With a mean-field microkinetic model on rev-vdW-DF2 (worse than guessing on published processes), we obtain for Mo growth on Mo(111) by thermal ALD, half-cycle A: MoO2Cl2, half-cycle B: Al(CH3)3 (doses: 10 Pa for 2 s then 100 Pa for 10 s, with 5 s purges) (remark: this model missed its lab check; a real surface may go on oxidising; no growth of Mo, with solid Al2O3 favoured; that may be false, as this functional puts deposition too far uphill) a net Mo GPC at 200 °C of 0.00 atoms/nm², a net Mo GPC at 300 °C of 0.00 atoms/nm² and a net Mo GPC at 400 °C of 0.00 atoms/nm².